## shorted capacitor of wurtzite Al0.67Sc0.33N (0001) on Pt(111) and under Al(111), 8 cation planes thick, ordered alloy with zigzag chains of the rarer cation, fcc Pt and fcc Al strained to fit the film, abrupt single-domain model, polarized toward the top interface, at the interface that the polarization points away from
r²SCAN+rVV10 results
remark: not checked against measurements
areal density of contacts from the film's Al to the electrode's Pt: 21.7 per nm²
shortest length of contacts from the film's Al to the electrode's Pt: 3.00 Å
mean length of contacts from the film's Al to the electrode's Pt: 3.04 Å

## Sc(C2H5)Cp2 adsorbed on Al/Sc-terminated Al3Sc(111)
rev-vdW-DF2 results
remark: some starts fell apart, so it may be short-lived
Sc-H bond length within the adsorbate: 2.09 Å
longest C-C bond length within the adsorbate: 1.53 Å

## clean Si(001)-2x1 with its in-plane lattice constant changed by −1.5%, reaction C (adatom) + Si (top layer) → C (top layer) + Si (adatom) (incorporation of an adatom), slab model with a 2.29 nm² lateral cell
HSE06-D3(BJ)//r²SCAN+rVV10 results
remark: not checked against measurements
incorporation energy (negative if favourable): -0.71 eV

## a-InGaZnO4 obtained at a quenching rate of 270 K ps⁻¹, In atom (bonded to 5 O; to 6 O without the defect; 2.35 Å from the defect) at an O vacancy (charge +2; the missing O was bonded to 1 In and 2 Ga; nearest metals Ga at 1.6 Å, Ga at 2.1 Å, In at 2.3 Å, In at 3.3 Å and Zn at 3.6 Å)
r2SCAN results
remark: not checked against measurements; a learned potential made the glass; includes a lasting rearrangement of the glass; without the cell's charged background, about 0.2 eV higher per unit of positive charge; with the core hole its sign may differ
initial-state In 1s binding-energy shift (relative to its element's mean in the defect-free film): 0.32 eV
initial-state In 1s binding-energy shift (relative to the same atom without the defect): 0.32 eV

## BuSH adsorbed on amorphous SiO2 with 4.1 OH per nm², coverage 0.69 × 10¹⁴ cm⁻², molecular state
ωB97M-V//r²SCAN+rVV10 results
remark: the same calculation in r2SCAN+rVV10 missed its lab check; one small patch, and a learned potential made the glass; the surface is metastable, as it has a lower form
adsorption energy (negative if bound): -0.94 eV

## the gas-phase ion-pair formation e⁻ + GaBr3(OMe2) → GaBr2(OMe2)⁺ + Br⁻ + e⁻
PBE0-D3(BJ)//ωB97X-D3(BJ) results
remark: not checked against measurements
thermochemical threshold energy at 0 K: 6.95 eV

## a-In–Ga–Zn–O with cation ratio In:Ga:Zn = 4:2:3, O atom (neighbours Zn at 1.90 Å (which has 4 O), In at 2.12 Å (5 O), In at 2.15 Å (5 O); 2.33 Å from the defect) at interstitial H (charge 0; as H on metal; nearest metals Zn at 1.7 Å, In at 2.4 Å, Zn at 3.0 Å, In at 3.2 Å and Zn at 3.2 Å)
HSE06 on r²SCAN geometries results
remark: a learned potential made the glass; the structure isn't a minimum in HSE06; this form is never the stable one in HSE06
isotropic ¹⁷O hyperfine coupling: -51.0 MHz
principal ¹⁷O hyperfine value (smallest in size): -25.0 MHz
principal ¹⁷O hyperfine value (middle in size): -25.0 MHz
principal ¹⁷O hyperfine value (largest in size): -103 MHz

## the gas-phase dissociative electron attachment e⁻ + AlMe2(NEt2) → AlMe(NEt2) + CH3⁻
B2GP-PLYP-D3(BJ)//ωB97X-D3(BJ) results
remark: not checked against measurements
thermochemical threshold energy at 0 K: 3.55 eV

## the Σ75 (7-51)[11-2] symmetric tilt grain boundary in bcc Mo
r²SCAN + Landauer transport results
remark: this method missed its lab check; may not be converged
specific resistance: 0.681 fΩ m²
mean electron reflection probability: 44.6 %
Landauer conductance per area: 0.6555 ×10¹⁵ S/m²

## H/Si(001)-(2×1) (fully covered apart from the reacting sites), band of the bend of SiH bonded to Ge and two Si (2 modes per cell) at the reacting site after the step SiH4(g) → SiH3* + H* (at the two atoms of one dimer (bare Si and bare Ge)), computational cell 2.4 nm² in area
PBEsol results
remark: the product may have lower forms
harmonic wavenumber (intensity-weighted mean): 585 cm-1

## electron-impact ion-pair formation from gas-phase GaHCl giving GaH⁺ and Cl⁻
B2GP-PLYP-D3(BJ)//ωB97X-D3(BJ) results
remark: not checked against measurements
thermochemical threshold energy at 0 K: 7.78 eV

## amorphous In-Zn mixed oxide with a molar In-to-Zn ratio of 1:2, In atom (with a share of the trapped electrons; neighbours O at 2.14, 2.16, 2.21 and 2.21 Å; H at 2.37 Å; nearest metal In at 3.00 Å; 2.37 Å from the defect) at an O vacancy holding one H (charge -1; as H on metal; the missing O was bonded to 2 In and 2 Zn; nearest metals Zn at 1.9 Å, Zn at 2.0 Å, In at 2.2 Å, In at 2.4 Å and Zn at 3.3 Å)
LAK ΔSCF on r²SCAN geometries results
remark: not checked against measurements; a learned potential made the glass; it may ionize in a larger cell; metals trap two of the electrons, and in HSE06 such forms are almost never as stable as charge +1; without the cell's charged background, about 0.2 eV higher per unit of positive charge
core-level In 3d binding-energy shift (relative to its element's mean in the defect-free film): -0.36 eV